First-principles data

Calculations on the tetragonal Ag2BaGeS4(001)/cubic Tl2PtCl6(100) heterojunction with r²SCAN+rVV10 with HSE06 band edges yield a valence offset (film less substrate) of 1.81 eV and a conduction offset (film less substrate) of 0.880 eV.
With r²SCAN+rVV10 with HSE06 band edges, we obtain for the orthorhombic Ag2SiO3(001)/monoclinic SrGa4O7(001) heterojunction a valence offset (film less substrate) of 1.13 eV and a conduction offset (film less substrate) of -1.23 eV.
With r²SCAN+rVV10 with HSE06 band edges, we obtain for the trigonal BeF2(10-11)/rock-salt LiI(100) heterojunction a valence offset (film less substrate) of -5.48 eV and a conduction offset (film less substrate) of 0.626 eV.
With r²SCAN+rVV10 with HSE06 band edges, we obtain for Cmc21 Ge2ON2(110) on P42/nmc ZrO2(100) a valence offset (film less substrate) of 0.556 eV and a conduction offset (film less substrate) of -0.678 eV.
Calculations on P21/c ZnAs2(100) on Fm-3m HgF2(100) with r²SCAN+rVV10 with HSE06 band edges yield a valence offset (film less substrate) of 2.15 eV and a conduction offset (film less substrate) of 0.545 eV.
With r²SCAN+rVV10 with HSE06 band edges, we obtain for the trigonal ZrSe2(0001)/rhombohedral RbLuS2(0001) heterojunction a valence offset (film less substrate) of -0.718 eV and a conduction offset (film less substrate) of -3.11 eV.
With r²SCAN+rVV10 with HSE06 band edges, we obtain for P63mc ZnO(10-10) on P21/c BaO2H2(001) a valence offset (film less substrate) of 0.628 eV and a conduction offset (film less substrate) of -3.33 eV.
Calculations on the orthorhombic La3TaO7(001)/orthorhombic LiC(011) heterojunction with r²SCAN+rVV10 with HSE06 band edges yield a valence offset (film less substrate) of -0.0978 eV and a conduction offset (film less substrate) of 0.187 eV.
Calculations on the tetragonal TlInSe2(100)/cubic GaAs(111)B heterojunction with r²SCAN+rVV10 with HSE06 band edges yield a valence offset (film less substrate) of -0.346 eV and a conduction offset (film less substrate) of -0.703 eV.
Calculations on the cubic CdS(110)/orthorhombic BaMgF4(010) heterojunction, coincidence cell 2 with r²SCAN+rVV10 with HSE06 band edges yield a valence offset (film less substrate) of 4.02 eV and a conduction offset (film less substrate) of -3.33 eV.
With r²SCAN+rVV10 with HSE06 band edges, we obtain for the cubic Cu3NbSe4(100)/sulvanite-type Cu3VSe4(100) heterojunction a valence offset (film less substrate) of -0.272 eV and a conduction offset (film less substrate) of 0.180 eV.
With r²SCAN+rVV10 with HSE06 band edges, we obtain for the tetragonal CsAuCl3(100)/trigonal Te(10-10) heterojunction a valence offset (film less substrate) of -0.898 eV and a conduction offset (film less substrate) of -0.470 eV.
Calculations on Fm-3m Cs2PbCl6(111) on R-3m Sb2Te2Se(0001) with r²SCAN+rVV10 with HSE06 band edges yield a valence offset (film less substrate) of -2.39 eV and a conduction offset (film less substrate) of -0.171 eV.
With r²SCAN+rVV10 with HSE06 band edges, we obtain for the trigonal BaMg2Bi2(0001)/hexagonal CdSe(10-10) heterojunction a valence offset (film less substrate) of 1.40 eV and a conduction offset (film less substrate) of 0.515 eV.
With r²SCAN+rVV10 with HSE06 band edges, we obtain for the trigonal HfS2(0001)/tetragonal HfO2(101) heterojunction a valence offset (film less substrate) of 0.834 eV and a conduction offset (film less substrate) of -3.62 eV.
Calculations on the rhombohedral BiFeO3(11-20)/trigonal BaMg2Sb2(10-11) heterojunction with r²SCAN+rVV10 with HSE06 band edges yield a valence offset (film less substrate) of -2.52 eV and a conduction offset (film less substrate) of -0.308 eV.
With r²SCAN+rVV10 with HSE06 band edges, we obtain for the rhombohedral NiBr2(0001)/orthorhombic V2MoO8(010) heterojunction a valence offset (film less substrate) of 0.714 eV and a conduction offset (film less substrate) of 2.05 eV.
Calculations on the cubic PbTe(110)/tetragonal PbTiO3(100) heterojunction with r²SCAN+rVV10 with HSE06 band edges yield a valence offset (film less substrate) of 1.82 eV and a conduction offset (film less substrate) of -0.647 eV.
With r²SCAN+rVV10 with HSE06 band edges, we obtain for Fm-3m CrN(100) on F-43m GaAs(110) a valence offset (film less substrate) of -0.361 eV and a conduction offset (film less substrate) of -0.0484 eV.
Calculations on the 2H-AgAlO2(10-10)/TiO2(100) (P42/mnm) heterojunction with r²SCAN+rVV10 with HSE06 band edges yield a valence offset (film less substrate) of 1.68 eV and a conduction offset (film less substrate) of 1.18 eV.
Calculations on Pnnm RuAs2(001) on I-42d ZnCN2(110) with r²SCAN+rVV10 with HSE06 band edges yield a valence offset (film less substrate) of 1.64 eV and a conduction offset (film less substrate) of -2.28 eV.
With r²SCAN+rVV10 with HSE06 band edges, we obtain for the tetragonal La2Pd2O5(110)/cubic MgAl2O4(111) heterojunction a valence offset (film less substrate) of 1.33 eV and a conduction offset (film less substrate) of -3.08 eV.
With r²SCAN+rVV10 with HSE06 band edges, we obtain for the tetragonal Pb2ZrTiO6(110) [perovskite (100)]/orthorhombic SiSe2(010) heterojunction a valence offset (film less substrate) of 1.23 eV.
With r²SCAN+rVV10 with HSE06 band edges, we obtain for Fd-3m ZnCr2O4(110) on Fd-3m Ge(110), fit 2 a valence offset (film less substrate) of -2.10 eV and a conduction offset (film less substrate) of 1.48 eV.